InN, interstitial iron atom (Feᵢ), charge state +2, 4 unpaired electrons, free-carrier scattering neglected, defect concentration 1 × 10²⁰ cm⁻³ / r2SCAN + T-matrix and Boltzmann transport (remark: this method missed its lab check on dopants that give free carriers; the defect's scattering is probably a little low; leaves out scattering by the defect's spin or reorientation) / mean defect-induced phonon scattering rate at 0.5 THz: 0.016 ns⁻¹ / mean defect-induced phonon scattering rate at 1 THz: 0.33 ns⁻¹ / mean defect-induced phonon scattering rate at 1.5 THz: 2.4 ns⁻¹ / mean defect-induced phonon scattering rate at 2 THz: 17 ns⁻¹ / mean defect-induced phonon scattering rate at 3 THz: 89 ns⁻¹ / mean defect-induced phonon scattering rate at 4 THz: 89 ns⁻¹
rhombohedral ZnInGaO₄ (R3m), lithium-for-gallium substitution (Li(Ga)), ordered model, q = -2, n_def = 1×10²⁰ cm⁻³, without phonon-carrier scattering / r2SCAN + T-matrix and Boltzmann transport (remark: this method missed its lab check on dopants that give free carriers; the defect's scattering is probably a little low; the real, disordered material conducts heat much less well) / mean defect-induced phonon scattering rate at 0.5 THz: 0.041 ns⁻¹ / mean defect-induced phonon scattering rate at 1.5 THz: 4.3 ns⁻¹
zincblende GeSi (F4̄3m), interstitial carbon atom (Cᵢ), ordered approximant, q = +1 defect with 1 unpaired e⁻, 1E20 defects/cc, free-carrier scattering not included / r2SCAN + T-matrix and Boltzmann transport (remark: this method missed its lab check on dopants that give free carriers; leaves out scattering by the defect's spin or reorientation; the real, disordered material conducts heat much less well) / mean defect-induced phonon scattering rate at 0.5 THz: 0.032 ns⁻¹ / mean defect-induced phonon scattering rate at 1 THz: 0.65 ns⁻¹ / mean defect-induced phonon scattering rate at 1.5 THz: 6.3 ns⁻¹ / mean defect-induced phonon scattering rate at 2 THz: 81 ns⁻¹ / mean defect-induced phonon scattering rate at 3 THz: 70 ns⁻¹ / mean defect-induced phonon scattering rate at 4 THz: 56 ns⁻¹
monoclinic HfO₂, phosphorus-for-oxygen substitution (P(O)), threefold-coordinated O site, charge state +1, P relaxed off-site into an interstitial–vacancy-like configuration, free-carrier scattering neglected, defect concentration 1×10²⁰ cm⁻³ / HSE06 (partly with r2SCAN force constants) + T-matrix and Boltzmann transport (remark: the same calculation in r2SCAN missed its lab check on dopants that give free carriers; the defect's scattering is probably a little low; the host's anharmonic force constants fit less well than usual) / mean defect-induced phonon scattering rate at 1.5 THz: 7.7 ns⁻¹ / mean defect-induced phonon scattering rate at 2 THz: 32 ns⁻¹ / mean defect-induced phonon scattering rate at 3 THz: 75 ns⁻¹ / mean defect-induced phonon scattering rate at 4 THz: 88 ns⁻¹ / mean defect-induced phonon scattering rate at 6 THz: 130 ns⁻¹ / mean defect-induced phonon scattering rate at 8 THz: 120 ns⁻¹